Computed values

Compound  Symmetry  Method  Remark  Poisson's ratio (Hill)  Longitudinal sound velocity v_l (polycrystalline) [km/s]  Isotropic aggregate V_S [km/s]  Debye temperature (elastic) [K]
AgCuAs₂O₄  No. 1  r2SCAN meta-GGA  doubtful: two programs disagree under PBEsol  0.273  3.276  1.829  240.8
Cr₅MgSe₈  No. 216  SevenNet-0 (machine-learned potential)  -  0.358  4.308  2.029  242.8